According to RPBE at r2SCAN's lattice, the C_Al–Zn_Al complex in alpha-alumina in R-3c (charge 0, C1 symmetry) has an interatomic distance d_C–O from the defect C, averaged over 3 adjacent O atoms of 1.302 angstrom.